| crystal | symmetry | case | functional | remark | result | experiment |
|---|---|---|---|---|---|---|
| Al6N5As | P31m | - | MACE-MPA-0 (machine-learned potential) | - | incompressibility 169 GPa | - |
| Hf2ZrTiSe8 | P1 | Cl substituting for Se (site 4 of 8), 1 in 16 | HSE06+D3(BJ) | - | calculated widest DOS gap near the Fermi level E_F 0.277 eV; calculated E_LUMO − E_HOMO 0.000 eV | - |
| (110)-oriented monoclinic Pb₃S₂I₂ surface | C2/m, no. 12 | d_slab = 12.3 Å | HLE17 | - | ionisation energy 6.71 eV | - |
| Cu2CdSiS4 | Pmn21 | Zr substituting for Cd, 1 in 4 | HSE06 | - | calculated widest DOS gap near the Fermi level E_F 1.998 eV; calculated E_LUMO − E_HOMO 0.428 eV | undoped Cu2CdSiS4 (orthorhombic, Pmn21): band gap 2.45 eV |
| tetragonal Pd₁₂Zn₃Bi | P4/mmm, no. 123 | Zn-site Al (Al_Zn) (site 2 of 2), substitution level 1/6 | PBEsol | - | DOS within ~0.4 eV of E_F 0.760 states/eV per atom | - |
| tetragonal Ta₄VGe₃ | I4/mcm, no. 140 | - | r²SCAN+SOC | - | calculated band gap 0.00 eV | - |
| tetragonal Ca₂Pd₄InSb₃ | P4̄m2, no. 115 | neutral Sb-on-Ca antisite (Sb_Ca), 30-atom host supercell, chemical potentials taken from the elemental phases | r²SCAN+rVV10+SOC | doubtful: it includes the strain energy of another functional's geometry | energy of formation 2.89 eV | - |
| tetragonal BeCdSn₂As₄ | I4̄2m, no. 121 | - | HSE06 | - | calculated widest DOS gap near the Fermi level E_F 0.638 eV; calculated E_LUMO − E_HOMO 0.638 eV | - |